Calculated properties

With r²SCAN, we obtain for a neutral V$_{\mathrm{Mg}}$ center in CuRhZrMg [F$\bar{4}$3m] (supercell size: 32 atoms) a DOS within ~0.4 eV of E$_F$ of 0.676 states/eV per atom.
With PBEsol, we obtain for Pt$_3$Ni$_2$Co$_2$Mn [Cm] a DOS within ~0.4 eV of E$_F$ of 1.139 states/eV per atom, a spin polarization around the Fermi energy of -40.22 %, a largest on-site spin moment of 3.393 Bohr magnetons and a ΔH$_{mix}$ relative to MnCo$_2$Ni$_5$ (Fmm2) and MnCo$_2$Pt$_5$ (Fmm2) of -26.57 meV per atom.
Calculations on CoTiGe [P31m] with HSE06 yield a DOS within ~0.4 eV of E$_F$ of 0.292 states/eV per atom, a spin polarization around the Fermi energy of 25.07 % and a largest on-site spin moment of 1.570 Bohr magnetons.
Calculations on a neutral C$_{\mathrm{i}}$ center in Ta$_3$S$_2$ [I4/mmm] (supercell size: 25 atoms) with HSE06+D3(BJ) yield a DOS within ~0.4 eV of E$_F$ of 0.348 states/eV per atom.
Calculations on a Sn$_{\mathrm{Se}}$ center in 1T-TiSe$_2$ [P$\bar{3}$m1] (site fraction 1/18) with TPSS yield a DOS within ~0.4 eV of E$_F$ of 0.526 states/eV per atom.
With HSE06, we obtain for a neutral V$_{\mathrm{Pd}}$ center in PdPtSi [Pnma] (supercell size: 24 atoms) a DOS within ~0.4 eV of E$_F$ of 0.163 states/eV per atom.
Calculations on a Pb$_{\mathrm{Mg}}$ center in Al$_7$MgBa$_2$ [P$\bar{4}$m2] (site fraction 1/4) with PBEsol yield a DOS within ~0.4 eV of E$_F$ of 0.304 states/eV per atom.
Calculations on a neutral V$_{\mathrm{Ge}}$ center (site 2 of 6) in PbSi$_5$Ge$_6$ [P3m1] (supercell size: 36 atoms) with HSE06 yield a DOS within ~0.4 eV of E$_F$ of 0.151 states/eV per atom.
With r²SCAN, we obtain for Fe substituting for Rh in A15 Cr3Rh [Pm-3n] (1 in 8) (remark: doubtful) a DOS within ~0.4 eV of E$_F$ of 0.671 states/eV per atom, a spin polarization around the Fermi energy of 6.79 %, a net spin magnetization integrated over the cell of 1.875 Bohr magnetons and a largest on-site spin moment of 3.066 Bohr magnetons.
Calculations on SmNa$_3$Br$_6$ [R$\bar{3}$] with LDA (VWN) yield a DOS within ~0.4 eV of E$_F$ of 0.867 states/eV per atom, a spin polarization around the Fermi energy of 98.03 % and a largest on-site spin moment of 5.253 Bohr magnetons.
Calculations on AgIn5 [I4/mcm] with LDA yield a DOS within ~0.4 eV of E$_F$ of 0.396 states/eV per atom.
Calculations on a neutral V$_{\mathrm{La}}$ center (site 1 of 2) in La$_8$Si$_5$As [I$\bar{4}$] (supercell size: 28 atoms) with HSE06 (remark: doubtful: the average over energy may be far from the value at the Fermi level itself, and can even change the other way) yield a DOS within ~0.4 eV of E$_F$ of 0.411 states/eV per atom.
Calculations on a neutral Ge$_{\mathrm{Mg}}$ center in In$_3$NiMg$_3$Ge$_2$ [P31m] (supercell size: 27 atoms) with LDA yield a DOS within ~0.4 eV of E$_F$ of 0.328 states/eV per atom.
Calculations on ordered LaRuSn$_{0.25}$Ge$_{0.25}$Si$_{0.5}$ [I4mm] with optB88-vdW yield a DOS within ~0.4 eV of E$_F$ of 0.712 states/eV per atom.
Calculations on Te_{Br} in Cs₂TaBrI₅ [No. 107] (1 in 4) with OFR2 yield a DOS within ~0.4 eV of E$_F$ of 0.679 states/eV per atom.
With r2SCAN+D3(BJ)-ATM, we obtain for a neutral V$_{\mathrm{O}}$ center (site 2 of 4) in Ru$_3$TiO$_8$ [P2/m] (supercell size: 48 atoms) a DOS within ~0.4 eV of E$_F$ of 0.538 states/eV per atom.
Calculations on a Sc$_{\mathrm{Ta}}$ center (next to 7 Mo and 1 W) in Mo$_5$WTa$_6$ [Immm] (16.7% Sc doping) with r²SCAN yield a DOS within ~0.4 eV of E$_F$ of 0.956 states/eV per atom.
With MS-B86bl, we obtain for TaPtSe5 [Cmcm] a DOS within ~0.4 eV of E$_F$ of 0.259 states/eV per atom.
With HSE12s, we obtain for a neutral V$_{\mathrm{Ni}}$ center in NiCoZr$_4$ [I422] (supercell size: 24 atoms) a DOS within ~0.4 eV of E$_F$ of 0.918 states/eV per atom.
With PBEsol, we obtain for La2Pd3CuAl4 [P-4m2] a DOS within ~0.4 eV of E$_F$ of 0.720 states/eV per atom.
With r²SCAN, we obtain for W$_6$MoNb [Pmmm] a DOS within ~0.4 eV of E$_F$ of 0.412 states/eV per atom.
With r2SCAN+SOC, we obtain for a Mo$_{\mathrm{W}}$ center (next to 7 Ta and 7 W) in W$_5$Ta$_7$ [Cmmm] (site fraction 1/10) a DOS within ~0.4 eV of E$_F$ of 0.808 states/eV per atom.
Calculations on Zn substituting for Al (next to 4 Co and 4 Ti) in TiTaCo2Al4 [P4mm] (25% Zn) with HISS yield a DOS within ~0.4 eV of E$_F$ of 0.426 states/eV per atom.
Calculations on ordered Pt$_2$Al$_{2.5}$In$_{0.5}$ [Cm] with mTASK yield a DOS within ~0.4 eV of E$_F$ of 0.164 states/eV per atom.
Calculations on an Y$_{\mathrm{Hf}}$ center in Ru$_7$Hf$_4$Ge$_6$ [Im$\bar{3}$m] (site fraction 1/8) with HSE06 yield a DOS within ~0.4 eV of E$_F$ of 0.249 states/eV per atom.
With PBEsol, we obtain for Co substituting for Ta in Ta2N [P-31m] (1 in 18) a DOS within ~0.4 eV of E$_F$ of 0.444 states/eV per atom, a spin polarization around the Fermi energy of -6.07 %, a net spin magnetization integrated over the cell of 0.938 Bohr magnetons and a largest on-site spin moment of 0.753 Bohr magnetons.
Calculations on a Fe$_{\mathrm{Pt}}$ center in Cu$_6$AuPt [P4/mmm] (site fraction 1/4) with PBEsol yield a DOS within ~0.4 eV of E$_F$ of 0.385 states/eV per atom, a spin polarization around the Fermi energy of -29.70 %, a net spin magnetization integrated over the cell of 2.649 Bohr magnetons and a largest on-site spin moment of 2.736 Bohr magnetons.
Calculations on a neutral Ti-on-Cu antisite in Ti2CuAl3 [R-3m] (48-atom cell) with BEEF-vdW yield a DOS within ~0.4 eV of E$_F$ of 0.894 states/eV per atom.
Calculations on ordered Ga$_{0.8}$Al$_{0.2}$As$_{0.2}$Sb$_{0.8}$ [R3m] with r²SCAN yield a DOS within ~0.4 eV of E$_F$ of 0.043 states/eV per atom.
Calculations on Pd$_2$BaSb$_2$ [P4/nmm] with r2SCAN+SOC yield a DOS within ~0.4 eV of E$_F$ of 0.502 states/eV per atom.
With PBEsol, we obtain for a Bi$_{\mathrm{Pd}}$ center (site 2 of 2) in D022 InPd$_3$ (site fraction 1/24) a DOS within ~0.4 eV of E$_F$ of 0.477 states/eV per atom.
Calculations on a W$_{\mathrm{Nb}}$ center in Heusler AlCo$_2$Nb [Fm$\bar{3}$m] (site fraction 1/8) with r2SCAN+rVV10 yield a DOS within ~0.4 eV of E$_F$ of 0.204 states/eV per atom, a spin polarization around the Fermi energy of 93.30 %, a net spin magnetization integrated over the cell of 17 Bohr magnetons and a largest on-site spin moment of 1.232 Bohr magnetons.